the RPA on formation and cohesion (on r²SCAN's orbitals) predicts that rock salt titanium nitride has a cohesive energy by the RPA of 6.45 eV per atom. In the lab, it shows a cohesive energy of 6.62 eV per atom (NaCl type).
the RPA on formation and cohesion (on r²SCAN's orbitals) predicts that SrZn [Pnma] has a cohesive energy by the RPA of 1.49 eV per atom.
the RPA on formation and cohesion (on r²SCAN's orbitals) predicts that ScTiGe₄ [Amm2] has a cohesive energy by the RPA of 4.46 eV per atom.
the RPA on formation and cohesion (on r²SCAN's orbitals) predicts that Ti₂CN [R3̄m] has a cohesive energy by the RPA of 6.65 eV per atom.
the RPA on formation and cohesion (on r²SCAN's orbitals) predicts that TiRh₂Cu [P4/mmm] has a cohesive energy by the RPA of 5.31 eV per atom.
the RPA on formation and cohesion (on r²SCAN's orbitals) gives FeCoGe₄ [I422] a cohesive energy by the RPA of 3.93 eV per atom.
the RPA on formation and cohesion (on r²SCAN's orbitals) gives HfZr₂C₂ [C2/c] a cohesive energy by the RPA of 7.33 eV per atom.
the RPA on formation and cohesion (on r²SCAN's orbitals) gives D022 titanium trialuminide a cohesive energy by the RPA of 3.97 eV per atom.
the RPA on formation and cohesion (on r²SCAN's orbitals) gives Sc₈ZrN₆ [R3̄] a cohesive energy by the RPA of 6.04 eV per atom.
the RPA on formation and cohesion (on r²SCAN's orbitals) predicts that AlZr₃N₂ [P6₃/mmc] has a cohesive energy by the RPA of 6.49 eV per atom.
the RPA on formation and cohesion (on r²SCAN's orbitals) gives BiCo₂O₆ [P4₂/mnm] a cohesive energy by the RPA of 3.74 eV per atom.
the RPA on formation and cohesion (on r²SCAN's orbitals) gives CaCoC₂ [Amm2] a cohesive energy by the RPA of 5.07 eV per atom.
the RPA on formation and cohesion (on r²SCAN's orbitals) gives Ti6AlSn [P-6m2] a cohesive energy by the RPA of 4.57 eV per atom.
the RPA on formation and cohesion (on r²SCAN's orbitals) predicts that Zr₃PbO [Cmcm] has a cohesive energy by the RPA of 5.90 eV per atom.
the RPA on formation and cohesion (on r²SCAN's orbitals) gives ZrTi3N4 [Cmmm] a cohesive energy by the RPA of 6.60 eV per atom.
the RPA on formation and cohesion (on r²SCAN's orbitals) predicts that MnFe2Co3 [P4/mmm] has a cohesive energy by the RPA of 4.02 eV per atom.
the RPA on formation and cohesion (on r²SCAN's orbitals) predicts that InGaO₂ [R3̄m] has a cohesive energy by the RPA of 4.18 eV per atom.
the RPA on formation and cohesion (on r²SCAN's orbitals) gives CoGa₂Al₆ [P6̄2m] a cohesive energy by the RPA of 3.39 eV per atom.
the RPA on formation and cohesion (on r²SCAN's orbitals) predicts that Zr₈N₇ [C2/m] has a cohesive energy by the RPA of 7.14 eV per atom.
the RPA on formation and cohesion (on r²SCAN's orbitals) gives Ti₃MoC₃ [Cmcm] a cohesive energy by the RPA of 6.62 eV per atom.
the RPA on formation and cohesion (on r²SCAN's orbitals) predicts that C54 titanium digermanide [Fddd] has a cohesive energy by the RPA of 4.49 eV per atom.
the RPA on formation and cohesion (on r²SCAN's orbitals) gives AcPt2In [P63/mmc] a cohesive energy by the RPA of 5.25 eV per atom.
the RPA on formation and cohesion (on r²SCAN's orbitals) gives AlB2-type zirconium diboride [P6/mmm] a cohesive energy by the RPA of 6.77 eV per atom. When it is measured, the cohesive energy is 484.15 kcal/mol (derived from formation enthalpy at 298 K).
the RPA on formation and cohesion (on r²SCAN's orbitals) predicts that Fe11Co5 [P4/mmm] has a cohesive energy by the RPA of 4.27 eV per atom.